With HSE06 on r2SCAN geometries, we obtain for an O atom (bonded to 2 In and 1 Ga; 3.45 Å from the defect) at an O vacancy (charge 0; the missing O was bonded to 3 Ga; nearest metals Ga at 1.7 Å, Ga at 1.9 Å, Ga at 2.4 Å, Ga at 2.8 Å and Zn at 3.3 Å) in melt-quenched amorphous InGaZnO₄ (quench rate 3 K/ps) (remark: such values missed their lab check; a learned potential made the glass) a quadrupole coupling C_Q of ¹⁷O of -5.10 MHz.